NaLi3B4C4 in #187 was studied in r2SCAN meta-GGA, where its elastic constant C33 equals 215.6 GPa, its elastic constant C44 equals 37.66 GPa, its energy of mixing from NaBC and LiBC in the P-6m2 structure equals 30.66 meV/atom and its Poisson's ratio (Hill average) equals 0.198. Pd4AuCu in P4/mmm was studied in DFT (PBEsol), where its elastic constant C33 equals 220.1 GPa, its elastic constant C44 equals 84.93 GPa, its Poisson's ratio (Hill average) equals 0.375, its longitudinal speed of sound in a polycrystal equals 4.478 km/s, its transverse speed of sound in a polycrystal equals 2.003 km/s and its elastic Debye temperature equals 276.3 K. Y2Zn6Ge3 in P-62m was studied in DFT (PBEsol), where its elastic constant C33 equals 168.2 GPa, its elastic constant C44 equals 56.26 GPa, its Poisson's ratio (Hill average) equals 0.246, its longitudinal speed of sound in a polycrystal equals 4.895 km/s, its transverse speed of sound in a polycrystal equals 2.839 km/s and its elastic Debye temperature equals 362.1 K. zirconium gold germanide (ZrAuGe2) in #129 was studied in DFT (PBEsol), where its elastic constant C33 equals 182.4 GPa, its elastic constant C44 equals 64.36 GPa, its Poisson's ratio (Hill average) equals 0.303, its longitudinal speed of sound in a polycrystal equals 4.529 km/s, its transverse speed of sound in a polycrystal equals 2.410 km/s and its elastic Debye temperature equals 307.8 K. Within DFT (PBEsol), the Pt-Sn compound Pt3Sn4 in #166 is found to have an elastic constant C33 of 231.6 GPa, an elastic constant C44 of 38.88 GPa and a Poisson's ratio (Hill average) of 0.360. yttrium indium selenide (Y4InSe3) in #139 was studied in DFT (PBEsol), where its elastic constant C33 equals 185.9 GPa, its elastic constant C44 equals 25.14 GPa, its Poisson's ratio (Hill average) equals 0.265, its longitudinal speed of sound in a polycrystal equals 4.649 km/s, its transverse speed of sound in a polycrystal equals 2.630 km/s and its elastic Debye temperature equals 299.8 K. Within DFT (PBEsol), In2TeS4 in I4/m is found to have an elastic constant C33 of 84.70 GPa, an elastic constant C44 of 8.06 GPa, a Poisson's ratio (Hill average) of 0.210, a longitudinal speed of sound in a polycrystal of 2.964 km/s, a transverse speed of sound in a polycrystal of 1.796 km/s and an elastic Debye temperature of 201.1 K. chromium vanadium molybdenum nitride (CrV2MoN4) in #156 was studied in r2SCAN meta-GGA, where its elastic constant C33 equals 843.4 GPa, its elastic constant C44 equals 263.9 GPa, its Poisson's ratio (Hill average) equals 0.212, its longitudinal speed of sound in a polycrystal equals 9.837 km/s, its transverse speed of sound in a polycrystal equals 5.948 km/s and its elastic Debye temperature equals 950.2 K. Within rVV10, hafnium platinum sulfide (HfPt2S6) in #148 is found to have an elastic constant C33 of 34.12 GPa, an elastic constant C44 of 12.29 GPa and a Poisson's ratio (Hill average) of 0.281. the Pd-In compound Pd7In in #139 was studied in DFT (PBEsol), where its elastic constant C33 equals 227.3 GPa, its elastic constant C44 equals 82.74 GPa, its Poisson's ratio (Hill average) equals 0.372, its longitudinal speed of sound in a polycrystal equals 4.675 km/s, its transverse speed of sound in a polycrystal equals 2.108 km/s and its elastic Debye temperature equals 286.6 K. strontium hafnium aluminum oxide (Sr3HfAl2O9) in #164 was studied in HSE06 hybrid DFT, where its elastic constant C33 equals 281.0 GPa, its elastic constant C44 equals 84.65 GPa and its Poisson's ratio (Hill average) equals 0.276. Ba6IrPtAu2 in R3 was studied in DFT (PBEsol), where its elastic constant C33 equals 37.22 GPa, its elastic constant C44 equals 13.59 GPa and its Poisson's ratio (Hill average) equals 0.344.